Calculated properties

- Y6GeTe3Se2 [C2/m], (010) slab, d_slab = 18.6 Å: r2SCAN meta-GGA surface energy per unit area 0.82 J/m2
- TaW4Mo [P2_1/m]: MS-PBEl computed band gap 0.00 eV